## antiperovskite Cr3GaN (#221), point defect O_N, 1 out of 8
PBEsol+DMFT results
maximum PM-phase persistent d-shell moment: 0.777 Bohr magnetons
maximum short-time (τ = 0) d-shell moment: 2.174 Bohr magnetons

## Sc4Mn4Si3Ge (#6)
PBEsol+DMFT results
maximum PM-phase persistent d-shell moment: 3.023 Bohr magnetons
maximum short-time (τ = 0) d-shell moment: 3.312 Bohr magnetons

## In2S3 (R-3c), Pd substituting for In, 6.25% Pd
PBEsol+DMFT results
maximum PM-phase persistent d-shell moment: 0.352 Bohr magnetons
maximum short-time (τ = 0) d-shell moment: 0.954 Bohr magnetons

## Co2RuNiCu3 (Fmm2)
PBEsol+DMFT results
maximum PM-phase persistent d-shell moment: 1.185 Bohr magnetons
maximum short-time (τ = 0) d-shell moment: 1.686 Bohr magnetons
quasiparticle mass enhancement 1/Z: 2.707

## ZrTi3N4 (I4/mmm)
PBEsol+DMFT results
maximum PM-phase persistent d-shell moment: 0.118 Bohr magnetons
maximum short-time (τ = 0) d-shell moment: 1.442 Bohr magnetons
quasiparticle mass enhancement 1/Z: 1.196

## (101)-oriented Co2Al3 surface (#139), t_film = 8.6 Å
PBEsol+DMFT results
maximum PM-phase persistent d-shell moment: 0.485 Bohr magnetons
maximum short-time (τ = 0) d-shell moment: 1.417 Bohr magnetons
quasiparticle mass enhancement 1/Z: 1.657

## (100)-oriented Cs2VF4 surface (#139), t_film = 8.5 Å
PBEsol+DMFT results
remark: not the ground state
maximum PM-phase persistent d-shell moment: 2.964 Bohr magnetons
maximum short-time (τ = 0) d-shell moment: 2.998 Bohr magnetons

## CoAg2Al2 (#160), point defect Pt_Co, 1 out of 7
PBEsol+DMFT results
maximum PM-phase persistent d-shell moment: 0.652 Bohr magnetons
maximum short-time (τ = 0) d-shell moment: 1.526 Bohr magnetons

## Fe3Ge (#225), point defect Bi_Ge, 1 out of 8
PBEsol+DMFT results
maximum PM-phase persistent d-shell moment: 2.371 Bohr magnetons
maximum short-time (τ = 0) d-shell moment: 2.618 Bohr magnetons

## (101)-oriented ThCr2Si2-type RbCo2Se2 surface, t_film = 11.0 Å
PBEsol+DMFT results
maximum PM-phase persistent d-shell moment: 1.732 Bohr magnetons
maximum short-time (τ = 0) d-shell moment: 1.967 Bohr magnetons

## Zr6PdTe2 (#157), point defect Va_Zr (q = 0) (12-fold site), cell size N_atoms = 27
PBEsol+DMFT results
maximum PM-phase persistent d-shell moment: 0.014 Bohr magnetons
maximum short-time (τ = 0) d-shell moment: 0.889 Bohr magnetons

## TiW7 (#123)
PBEsol+DMFT results
maximum PM-phase persistent d-shell moment: 0.048 Bohr magnetons
maximum short-time (τ = 0) d-shell moment: 1.583 Bohr magnetons